Simulation summary

Task: estimate the r2SCAN on HSE06 geometries result for Pb_Zn in ZnO (zinc oxide) (charge +1, spin 1/2, about C3v symmetry, nucleus: Zn with 4 O at 1.94 to 2.00 Å, 3.34 Å from the atom with the most spin, mean of 6 alike) (remark: the isotropic part lacks core polarization).
Answer: a_iso(⁶⁷Zn) -2.29 MHz and axial hyperfine parameter b(⁶⁷Zn) (where A∥ = a + 2b) 0.27 MHz